[RPBE at r2SCAN's lattice] elemental silicon (Si), nitrogen on a lattice site adjacent to boron on a lattice site, charge -1, C3v symmetry: N–Si separation averaged over 3 neighbours of the defect's nitrogen atom (64-site supercell, single-k-point sampling) = 1.858 Å, B–Si separation averaged over 3 neighbours of the defect's boron atom (64-site supercell, single-k-point sampling) = 2.017 Å